Crystal	Space group	Case	Functional	Result
TaW2	#164	-	PBE	lattice constant a 4.550 Å; c-axis lattice parameter 2.793 Å; ρ 18.19 g/cm³; mean nearest-neighbor separation 2.780 Å; shortest nearest-neighbor distance 2.773 Å
ordered As2Se1.5S1.5	-	2D sheet	PBEsol	mean nearest-neighbor separation 2.317 Å; z_max − z_min of the atomic positions 2.816 Å; lattice constant a 4.141 Å; b 11.70 Å; mean separation ⟨d⟩ between selenium and its 2 closest neighbors 2.436 Å; mean separation ⟨d⟩ between sulfur and its 2 closest neighbors 2.290 Å